[r2SCAN+D3(BJ)] Sb4Te3 [R-3m, No. 166], uniaxial strain ε = +2.4% along [0001]: average lateral strain = -0.491 %